{"formula": "ScCoPdIn", "sg": "P4/nmm", "xc": "r2SCAN+rVV10", "lowest optical vibration at Γ [cm⁻¹]": 88, "highest vibration at Γ, without the longitudinal shift [cm⁻¹]": 254}
{"formula": "RhPdAs", "sg": "P4/nmm", "xc": "r2SCAN", "energy of formation [eV per atom]": -0.5}
{"formula": "Ac4NiMn3O12", "sg": "P4/mnc", "xc": "r2SCAN+U", "density [g/cm³]": 8.89, "energy above competing phases [meV/atom]": 1, "states at Fermi level [per eV per atom]": 0.07}
{"formula": "Sr2FeCo3Si4", "sg": "Cm", "xc": "r2SCAN", "energy of formation [eV per atom]": -0.4}
{"formula": "Li2GeIrO6", "sg": "R3", "xc": "r2SCAN", "volume [Å³ per atom]": 10}
{"formula": "Ru3Pt3Ga", "sg": "P4/nmm", "xc": "r2SCAN", "volume [Å³ per atom]": 14}
{"formula": "La2Be2GeSi", "sg": "Imm2", "xc": "r2SCAN", "volume [Å³ per atom]": 21}
{"formula": "PbBeF6", "sg": "P21/m", "xc": "r2SCAN", "mean voltage with Li down to 1.5 V [V]": 3.80, "capacity for Li down to 1.5 V [mAh/g]": 325, "change of volume with Li down to 1.5 V [%]": 26}
{"formula": "In4AsS3", "sg": "I4/mmm", "xc": "r2SCAN", "net moment [μB per atom]": 0.0}
{"formula": "LuCo3Cr4O12", "sg": "Im-3", "xc": "r2SCAN", "shear modulus [GPa]": 101, "Young's modulus [GPa]": 265}
{"formula": "TaIrSi", "sg": "Pnma", "xc": "r2SCAN+rVV10", "computed band gap [eV]": 0.0}
{"formula": "Sr3CaMn2W2O12", "sg": "P1", "xc": "r2SCAN+U", "bulk modulus [GPa]": 140}